Simulation summary

formula; space group; system; method; optical constant n of the film at a wavelength of 248 nm; k_film(248 nm)
In3GaSe4; P3m1; gap: G0W0, wavelength: 248, period: 100, width: 30, height: 150; r2SCAN with the gap of G0W0 from r2SCAN, with independent particles; 3.19; 2.08
tetragonal Hg₂ZnTe₃; No. 119; gap: own, wavelength: 248, period: 100, width: 30, height: 150; r2SCAN with the gap of VASP's r2SCAN, with independent particles; 2.18; 2.03
orthorhombic Rb₂NaIn₃Te₆; No. 72; gap: own, wavelength: 248, period: 100, width: 30, height: 150; r2SCAN+rVV10, with independent particles; 2.63; 1.87